{"compound": "hexagonal ZnTe", "space_group": "#181", "system": "Fe substituting for Zn, 1 out of 12", "method": "r²SCAN+rVV10", "net spin moment of the cell [μB]": 4, "largest spin moment on one atom [μB]": 3.439}